First-principles data

K2Li2ThS4 (space group C2/m, No. 12) by SevenNet-l3i5 (machine-learned potential) → volume 24.8 Å³/atom
MgLu2Al7 (space group P-4m2, No. 115) by DFT (PBEsol) → volume 19.6 Å³/atom
Na2Li2CaP2 (space group R-3m, No. 166) by r2SCAN+D3(BJ)-ATM (remark: doubtful) → hole mass (harmonic mean over directions) 0.464 m_e
ZrNbRu2 (space group P4/mmm) by optB88-vdW → volume 16.7 Å³/atom